Simulation summary

Compound & Case & Theory & Remark & Binding energy (positive if bound) relative to 2 separate atoms of interstitial F 4.7 Å into the amorphous SiO2 (Fermi level at the CBM of monoclinic HfO2) [eV] \\
\hline
O vacancy with 2 added F atoms near the monoclinic HfO2(001)/amorphous SiO2 interface & 2.0 Å from interface 1 on the amorphous SiO2 side & HSE06 & one site in one model; a nearby site is lower; a lower state of another sort isn't counted; not checked against measurements & 1.79 \\